DFT results

trigonal Sb2Te3 (diantimony tritelluride) (P-3m1), nanosheet, layer count 2; r²SCAN+D3(BJ); ionization energy 4.85 eV
monoclinic indium aluminum telluride InAlTe3(001) slab (P2_1/c), 11.1 Å thin film; r2SCAN; ionization energy 5.45 eV
rhombohedral gold cobalt oxide AuCoO2(11-20) slab (R-3m), 7.2 Å thin film; HISS; ionization energy 4.96 eV
Mo2SSe3 (Pmc21), sheet, 2 layers; LDA (remark: doubtful); ionization energy 5.80 eV